Crystal	Space group	Case	Theory	Remark	Result
Fe7Ga	No. 139	-	r²SCAN+DMFT at 600 K with a fixed double counting, paramagnetic, with an assumed rate for phonons	-	DMFT resistivity at 600 K 120 micro-ohm cm; DMFT Seebeck coefficient at 600 K -4.1 μV K⁻¹
Mn4C	No. 221	-	r²SCAN+DMFT at 600 K with a fixed double counting, paramagnetic, with an assumed rate for phonons	-	DMFT resistivity at 600 K 203 micro-ohm cm; thermopower S (DMFT, PM phase, 600 K) -1 μV K⁻¹
Fe6Si2B	No. 189	-	r²SCAN+DMFT at 600 K with a fixed double counting, paramagnetic, with an assumed rate for phonons	-	DMFT resistivity at 600 K 116 micro-ohm cm
Fe5Al6	No. 71	-	r²SCAN+DMFT at 600 K with a fixed double counting, paramagnetic, with an assumed rate for phonons	-	DMFT resistivity at 600 K 139 micro-ohm cm; DMFT Seebeck coefficient at 600 K -11.7 μV K⁻¹
MnBe2	No. 194	-	r²SCAN+DMFT at 600 K with a fixed double counting, paramagnetic, with an assumed rate for phonons	-	DMFT resistivity at 600 K 108 micro-ohm cm
TlMn2S4	No. 10	-	r²SCAN+DMFT at 600 K with a fixed double counting, paramagnetic, with an assumed rate for phonons	-	DMFT resistivity at 600 K 473 micro-ohm cm; DMFT Seebeck coefficient at 600 K -56.3 μV K⁻¹
Tc4FeAl5	No. 47	-	r²SCAN+DMFT at 600 K with a fixed double counting, paramagnetic, with an assumed rate for phonons	with mostly assumed scattering	DMFT resistivity at 600 K 20 micro-ohm cm
CaEr2Fe4Ge4	No. 71	-	r²SCAN+DMFT at 600 K with a fixed double counting, paramagnetic, with an assumed rate for phonons	-	DMFT resistivity at 600 K 210 micro-ohm cm
Fe4CoGe	No. 123	-	r²SCAN+DMFT at 600 K with a fixed double counting, paramagnetic, with an assumed rate for phonons	-	DMFT resistivity at 600 K 125 micro-ohm cm; DMFT Seebeck coefficient at 600 K 6.8 μV K⁻¹
Co4GeB	No. 62	-	r²SCAN+DMFT at 600 K with a fixed double counting, paramagnetic, with an assumed rate for phonons	-	DMFT resistivity at 600 K 86 micro-ohm cm
Co21B6Sb2	No. 225	-	r²SCAN+DMFT at 600 K with a fixed double counting, paramagnetic, with an assumed rate for phonons	-	DMFT resistivity at 600 K 100 micro-ohm cm
Ni2In-type Co2Ge	-	double counting: fixed, bands: r2scan, kelvin: 600	r²SCAN+DMFT at 600 K with a fixed double counting, paramagnetic, with an assumed rate for phonons	with mostly assumed scattering	DMFT resistivity at 600 K 66 micro-ohm cm
Ni6GaSi	P4/mmm	-	r²SCAN+DMFT at 600 K with a fixed double counting, paramagnetic, with an assumed rate for phonons	with mostly assumed scattering	DMFT resistivity at 600 K 54 micro-ohm cm
La2Mn2Co15	R-3m	-	r²SCAN+DMFT at 600 K with a fixed double counting, paramagnetic, with an assumed rate for phonons	-	DMFT resistivity at 600 K 84 micro-ohm cm; DMFT Seebeck coefficient at 600 K 0.1 μV K⁻¹
MnCoB2	Pmc21	-	r²SCAN+DMFT at 600 K with a fixed double counting, paramagnetic, with an assumed rate for phonons	-	DMFT resistivity at 600 K 117 micro-ohm cm
hexagonal Fe3Sn	-	-	r²SCAN+DMFT at 600 K with a fixed double counting, paramagnetic, with an assumed rate for phonons	-	DMFT resistivity at 600 K 134 micro-ohm cm; thermopower S (DMFT, PM phase, 600 K) -8 μV K⁻¹